{"compound": "YScInN3", "space_group": "I4mm", "method": "AM05", "remark": "doubtful", "mean clamped-ion dielectric constant": 10.92, "static refractive index n(0) averaged over directions": 3.305}
{"compound": "Au3 Nb1 S1 Se3", "space_group": "R3m, #160", "method": "PBE", "remark": "doubtful", "mean clamped-ion dielectric constant": 8.211}
{"compound": "Br3 Cl1 Cs4", "space_group": "Im-3m, #229", "method": "PBEsol", "mean clamped-ion dielectric constant": 3.127, "static refractive index n(0) averaged over directions": 1.768, "n_e − n_o": 0.000}
{"compound": "KNaPdH4", "space_group": "I-4m2", "method": "PBE", "mean clamped-ion dielectric constant": 3.145, "static refractive index n(0) averaged over directions": 1.773, "n_e − n_o": -0.047}